DFT results

gas-phase dissociative ionization e⁻ + C6HF5 → C6HF4 (SMILES Fc1[c]cc(F)c(F)c1F) + F⁺ + 2 e⁻, parent molecule: pentafluorobenzene by B2GP-PLYP-D3(BJ)//ωB97X-D3(BJ) (remark: this method's mean absolute error is over its lab check's limit) => E_th (thermochemical, 0 K) 22.65 eV
the gas-phase dissociative electron attachment e⁻ + SiEtCl2 → SiEtCl⁻ + Cl by B2GP-PLYP-D3(BJ)//ωB97X-D3(BJ) (remark: not checked against measurements) => E_th (thermochemical, 0 K) 2.54 eV
gas-phase DI process e⁻ + Rh(C2H4)(CO) → 2e⁻ + Rh(C2H4)⁺ + CO by PBE0-D3(BJ)//ωB97X-D3(BJ) (remark: not checked against measurements) => E_th (thermochemical, 0 K) 8.97 eV
gas-phase ion-pair formation e⁻ + ZnMe(NMe2) → Zn(NMe2)⁺ + CH3⁻ + e⁻ by r2SCAN-D4//ωB97X-D3(BJ) (remark: not checked against measurements) => E_th (thermochemical, 0 K) 10.30 eV